Calculated properties

r²SCAN gives SrAu3Ga2 [C2/m] an occupation n_5d per Au atom of 9.6, an Au 5d-band center vs. EF (occupied states) of -4.83 eV, an occupation n_4s per Ga atom of 1.5, a Ga 4s-band center vs. EF (occupied states) of -6.40 eV, an occupation n_4p per Ga atom of 2.6 and a Ga 4p-band center vs. EF (occupied states) of -3.17 eV.
r²SCAN predicts that MnVS3 [P21/m] has an average QTAIM atomic volume of Mn of 10.0 Å3, an average QTAIM atomic volume of V of 9.4 Å3 and an average QTAIM atomic volume of S of 22.8 Å3.
r²SCAN gives YNi4Sn12 [Im-3] a ΔEf of -0.2 eV/atom.
r2SCAN+rVV10 predicts that Mg3BiSb [P21/m] has an occupation n_6s per Bi atom of 1.9, a centroid of the occupied Bi 6s PDOS (E_VBM = 0) of -10.65 eV, an occupation n_6p per Bi atom of 4.6, a centroid of the occupied Bi 6p PDOS (E_VBM = 0) of -1.99 eV, an occupation n_5s per Sb atom of 1.8 and a centroid of the occupied Sb 5s PDOS (E_VBM = 0) of -9.88 eV.
r2SCAN+U gives Na3TiCl6 [P21/c] an average QTAIM atomic volume of Na of 9.6 Å3, an average QTAIM atomic volume of Ti of 9.5 Å3 and an average QTAIM atomic volume of Cl of 31.9 Å3.
r²SCAN predicts that Y3AgAl [Cmcm] has a magnetic moment of 0.0 Bohr magnetons per atom.
r²SCAN predicts that Ti5MnPt6 [Immm] has a fractional change in magnetic moment per fractional change in volume of 0.73 and a bulk modulus B of 201 GPa.
r²SCAN gives Y2AgGa3 [Cm] an occupation n_4p per Ga atom of 2.4 and a Ga 4p-band center vs. EF (occupied states) of -2.75 eV.